Measurements on AgO (P21/c) find a density of 7.483 g/cm³ (298 K). PBEsol predicts that silver(II) oxide (P42/mmc) has a lattice parameter along the a axis of 3.222 angstrom, a unit cell dimension c of 5.489 angstrom, a D_calc of 7.221 g/cm³ and a mean nearest-neighbour distance of 2.116 angstrom.
rev-vdW-DF2 predicts that Sc2Ge2Te5 (P3m1) (P3m1 order with 36% unlike pairs) has a theoretical VBM–CBM gap of 0.00 eV.